* Mn2Co2N [Cmmm, #65], O_{N} defect, 1 in 5: PBEsol density of states within about 0.4 eV of the Fermi energy 0.813 states/eV per atom, electron spin polarization in an energy window around EF 19.64 %, cell spin magnetic moment 34.51 μ_B, largest single-site spin moment (m_max) 2.291 μ_B
* KCu4S3 [P4/mmm], Br substituting for S (8-fold site), 1 in 12: rSCAN (remark: doubtful) density of states within about 0.4 eV of the Fermi energy 0.329 states/eV per atom
* CuRh2S4 [I4_1/amd, #141], Ga_{Cu} defect, 1 in 4: PBEsol (remark: doubtful) density of states within about 0.4 eV of the Fermi energy 0.303 states/eV per atom
* ordered PtS0.5Se1.5 [Pm, #6], In_{Pt} defect (next to 2 S and 4 Se), 25% In: GFN1-xTB (tight binding) (remark: doubtful: it relaxed to a cell whose proportions differ from the given one's by over 8%) density of states within about 0.4 eV of the Fermi energy 0.241 states/eV per atom
* Sn2S2SeTe [P3m1, #156], Sn_{Te} (q = 0) defect, under -0.75% of biaxial strain in the (0001) plane (on the ordered crystal's own axes), 24-atom cell: PBE+D3(BJ) density of states within about 0.4 eV of the Fermi energy 0.330 states/eV per atom
* HfMoCN [P3m1, #156], Sn_{Hf} defect, 1 in 9: r2SCAN (remark: doubtful: the average over energy may be far from the value at the Fermi level itself, and can even change the other way) density of states within about 0.4 eV of the Fermi energy 0.355 states/eV per atom
* NbTi3O8 [Cmmm, #65]: PBEsol density of states within about 0.4 eV of the Fermi energy 0.482 states/eV per atom
* Hf2SSeTe2 [P3m1, #156]: PBE+D3(BJ) density of states within about 0.4 eV of the Fermi energy 0.206 states/eV per atom
* NbMoN2 [Pmm2, #25]: PBE+rVV10L density of states within about 0.4 eV of the Fermi energy 0.401 states/eV per atom
* ordered Si1.5Ge0.5C [P2_1, #4], As_{C} defect (site 1 of 2), 1 in 8: revPBE+D3(BJ) density of states within about 0.4 eV of the Fermi energy 0.167 states/eV per atom
* ordered Pt2Ge0.25Si0.75 [P2/m, #10], v_{Pt} (q = 0) defect (next to 1 Ge, 6 Pt and 3 Si), 24-atom cell: PBE density of states within about 0.4 eV of the Fermi energy 0.318 states/eV per atom
* Ge [Ia-3], As substituting for Ge, 1 in 32: LAK density of states within about 0.4 eV of the Fermi energy 0.205 states/eV per atom
* Ba4Ru2TaNbO12 [I4/mmm, #139]: PBEsol density of states within about 0.4 eV of the Fermi energy 0.309 states/eV per atom, electron spin polarization in an energy window around EF -19.26 %, largest single-site spin moment (m_max) 0.734 μ_B, ΔH_mix relative to Ba2RuNbO6 (P4/mmm) and Ba2RuTaO6 (P4/mmm) -0.217 meV/atom
* PbFe2S3 [Cmcm]: PBE density of states within about 0.4 eV of the Fermi energy 0.762 states/eV per atom, electron spin polarization in an energy window around EF -4.42 %, largest single-site spin moment (m_max) 0.903 μ_B
* MoTi3S8 [Cmmm, #65]: r2SCAN density of states within about 0.4 eV of the Fermi energy 0.485 states/eV per atom
* TaNbS3Se [P3m1, #156], Bi_{Ta} defect, 1 in 4: LDA (remark: doubtful) density of states within about 0.4 eV of the Fermi energy 0.532 states/eV per atom
* ZrSnS2Se2 [Pm, #6]: PBE+D3(BJ) (remark: doubtful) density of states within about 0.4 eV of the Fermi energy 0.179 states/eV per atom
* MgBe4Au3 [R3, #146], Mg_{Au} (q = 0) defect, 32-atom cell: r2SCAN density of states within about 0.4 eV of the Fermi energy 0.214 states/eV per atom
* NbGe2 [P3_212, #153], v_{Ge} (q = 0) defect, 27-atom cell: WC density of states within about 0.4 eV of the Fermi energy 0.384 states/eV per atom
* Ni2CdO4 [I41/a]: PBE density of states within about 0.4 eV of the Fermi energy 0.249 states/eV per atom, electron spin polarization in an energy window around EF 77.31 %, largest single-site spin moment (m_max) 0.758 μ_B
* NiAl3 [R-3m]: PBE density of states within about 0.4 eV of the Fermi energy 0.348 states/eV per atom
* Ti3VO8 [C2/m], neutral V-on-Ti antisite (site 1 of 2), 36-atom cell: PBE density of states within about 0.4 eV of the Fermi energy 0.315 states/eV per atom, electron spin polarization in an energy window around EF 91.06 %, cell spin magnetic moment 4 μ_B, largest single-site spin moment (m_max) 1.037 μ_B
* Ga6N3AsP2 [P31m], Zn substituting for Ga (next to 3 N), 5.56% Zn: vdW-DF-cx density of states within about 0.4 eV of the Fermi energy 0.113 states/eV per atom
* Ti2CoNiSi8 [Cmmm, #65], Si_{i} (q = 0) defect, 24-atom cell: rev-vdW-DF2 density of states within about 0.4 eV of the Fermi energy 0.331 states/eV per atom